orthorhombic Cs2CuS4V (No. 70); r²SCAN+rVV10; m_e*: 3.00 m₀
orthorhombic CsRb2Se2Tl (No. 31); r²SCAN+rVV10; calculated energy gap: 1.88 eV